formula, space group, case, theory, remark, result, measured
C2N3Nb4V, #187, -, MACE-MPA-0 (machine-learned potential), -, heat of formation -0.69 eV atom⁻¹, -
PtSeTe, P3m1, at 0.5 GPa, vdW-DF2, doubtful: it relaxed to a cell whose proportions differ from the given one's by over 8%; without LO-TO splitting, highest Γ-point phonon frequency 171 1/cm, -
N8PbSi5, #166, -, PET-OMat-S (machine-learned potential), -, lowest optical-branch frequency at the BZ center (negative for an imaginary mode) 126.8 1/cm, -
ordered Hf1.5Zr0.5CN, #139, ε_biax = -1.5% in the (001) plane, PBEsol, -, volume per atom 11.6 Å³/atom, -
aluminum vanadium carbide (AlVC2), #186, -, LDA, -, calculated electronic band gap 0.58 eV, -
ordered AlTa0.5Nb0.5O4, #82, -, MACE-MPA-0 (machine-learned potential), without LO-TO splitting, highest Γ-point phonon frequency 766 1/cm, -
barium ruthenium tin oxide (Ba2RuSnO6), #123, -, LDA, doubtful, maximum site-projected spin moment 0.009 μB, -
Ruddlesden-Popper Ba2O4Zr, #139, -, PET-MAD-S 1.6 (machine-learned potential), -, bulk modulus B 111 GPa, -
cobalt nickel silicide (CoNiSi4), #166, -, GFN1-xTB (tight binding), -, volume per atom 14.2 Å³/atom, -
zinc blende SZn, #216, -, r2SCAN, -, calculated electronic band gap 2.71 eV, band gap = 3.7 eV (zinc blende)
NiW intermetallic, #166, keeping the NiFe lattice, PBEsol, -, net magnetic moment μ 0.00 μB per atom, -
SnSi4C5, P3m1, +0.75% biaxial strain in the (0001) plane, vdW-DF-C09, -, reciprocal of the direction-averaged inverse hole effective mass 0.576 mₑ, -
ordered Ga0.5Al0.5N, #156, -, PBE, -, volume per atom 11.2 Å³/atom, -
YTe, P-6m2, +2.25% biaxial strain in the (0001) plane, PBEsol, without LO-TO splitting, highest Γ-point phonon frequency 176 1/cm, -
PdReTe4, P-3m1, -, SevenNet-0 (machine-learned potential), doubtful: it includes the strain energy of another functional's geometry, heat of formation -0.15 eV atom⁻¹, -
ordered Zr0.5Ti0.5H, #47, -, AM05, -, DOS near E_F (about ±0.2 eV) 0.567 states/eV per atom; ⟨v_F⟩ 2.915 10⁵ m/s, -